Computed values

## adsorbed Co cluster of 2 atoms on alpha-cristobalite SiO2 (101) having 4.9 Si-CH3 terminations per nm², unreacted on the surface
r2SCAN+rVV10 results
remark: this method missed its lab check; rests on an intact structure that is metastable against reacting with the surface
energy of the heaped or upright form less the flat-lying form: -0.12 eV

## Rh interstitial in a-W2N, geometry-optimized from the largest cavities, site average
RPBE on r2SCAN geometries results
remark: not checked against measurements; a learned potential made the glass; the glass settled further at some sites
solution energy (against bulk Rh): -0.06 eV

## CH3CCH2(ads) → CH2CCH2(ads) + H(ads) on IrAl(110) with mixed Al/Ir termination
rev-vdW-DF2 results
remark: this method missed its lab check
activation barrier from the adsorbed reactant: 0.71 eV

## O vacancy occupied by two H in amorphous In-Ga-Zn oxide with In:Ga:Zn = 1:1:4
DFT-HSE06 results
remark: a learned potential made the glass; not checked against measurements; the RPA puts such levels lower in energy
standard deviation over sites of the transition level (+2/0): 0.21 eV
standard deviation over sites of the transition level (+2/0, after any downhill hop at each charge): 0.23 eV

## monoclinic ordered In0.125Al0.875N [Cm, no. 8], Er replacing In, ordered alloy, Δμ_Er = 0 eV and Δμ_In = 0 eV relative to the elemental phases
r2SCAN with HSE06 band edges + a polaron self-interaction correction results
remark: the guest's 4f shell is frozen; not checked against measurements
formation energy with Fermi level at valence band top (charge +1): -2.77 eV

## otherwise Cl-covered Si(001)-2×1, reaction AsH2C(CH3)3(g) → AsHC(CH3)3* + H* (dissociative adsorption) at the two atoms of one dimer (bare Si and bare Si), 2.36 nm² cell
r2SCAN+rVV10 results
change in the cell's outward dipole (at the transition state, from the surface before the step): 0.76 e Å
Hirshfeld charge of the reacting As atom (at the transition state): 0.21 e
Hirshfeld charge of the reacting H atom (at the transition state): -0.02 e
change in the cell's outward dipole (with the products adsorbed, from the surface before the step): 0.36 e Å

## Mg_Zn at the 180° (10-10) domain wall in wurtzite ZnO, zigzag IDB* wall, defect charge q = 0, A_wall = 101 Å² per defect
HSE06 on r2SCAN+rVV10 geometries results
remark: not checked against measurements
binding energy to the wall (positive if they attract): 0.015 eV
size of its energy difference between the two domains: 0.000 eV

## non-crystalline InGaZnO4 with 6.9 surface OH per nm², reaction O-H* + Si(OEt)4 → O-Si(OEt)3* + EtOH (first ligand exchange), lateral cell area of 1.16 nm²
r2SCAN+rVV10 results
remark: not checked against measurements; one patch of a glass that a learned potential made
reaction energy (from the separated reactants to the separated products): -1.11 eV
reaction energy (from the separated reactants to the separated products, at the best site found): -1.16 eV
reaction energy (from the separated reactants to the adsorbed products, before desorption): -1.83 eV
desorption energy of the gaseous product: 0.72 eV

## non-crystalline HfO2 with 6.7 surface OH groups per square nanometer, reaction [C6H6N]* + HfCl4 → Cl* + [C6H6N]HfCl3 at a full inhibitor layer of aniline (bound by aniline + OH* → C6H6N* + H2O; 4.2 per nm²), less one molecule per cell,, slab cell with a surface area of 1.19 nm²
ωB97M-V//r2SCAN+rVV10 results
remark: not checked against measurements; one patch of a glass that a learned potential made
reaction energy (from the separated reactants to the separated products): 0.17 eV

## Pt [Fm-3m], free-standing 0.64 nm diameter [110] nanowire, 6 atoms per repeat
DFT-PBEsol results
remark: not checked against measurements
excess energy over the bulk crystal (0 K): 1.345 eV/atom
excess energy per nominal surface area (0 K): 2.31 J/m²

## Si–Cl bond rupture by F⁻(aq) in the post-halogen-etch silicon model cluster Si(SiH3)3–Cl, 3 additional explicit H₂O, etchant at 1 mol L⁻¹, associative reaction path
r2SCAN-D4/SMD//B3LYP-D4 results
remark: this method missed its lab check; no saddle was found, so a constrained structure stands in for it; in ωB97M-V/SMD it lies below a neighboring minimum, so is no barrier from that side
Gibbs energy of the first transition state relative to the separated reactants (Si-F forms, 25 °C): 29.5 kJ/mol

## gaseous La(SiH3)Cl2, name: dichloro(silyl)lanthanum
ωB97M-V//ωB97X-D3(BJ) results
La 5d share of the extra electron's orbital in the relaxed anion: 54 %
La 6s share of the extra electron's orbital in the relaxed anion: 36 %
share of the extra electron's orbital in the relaxed anion that lies outside the free atoms' occupied shells: 10 %
root-mean-square radius of the extra electron's orbital in the relaxed anion: 2.3 Å